Compound  System  Functional  Remark  Smallest of the three pseudocubic lattice parameters [angstrom]  Middle pseudocubic lattice parameter [angstrom]  Largest of the three pseudocubic cell lengths [angstrom]
polar orthorhombic (Pca21) HfO2 with Y on 6.25% of the cation sites and Ta on 6.25% of the cation sites  polar-phase (001) in-plane lattice, ε∥ = 0%, this phase in its lowest-energy epitaxial orientation, single quasirandom Hf28Y2Ta2O64 supercell  DFT (PBEsol)  not checked against measurements  5.029  5.053  5.235
Hf0.75Zr0.25O2:Al (6.25 cat%) in the monoclinic P21/c phase with compensating V_O on 1.56% of sites  unstressed, disorder represented by a single Hf23Zr7Al2O63 quasirandom cell  DFT (r2SCAN)  not checked against measurements  5.121  5.148  5.306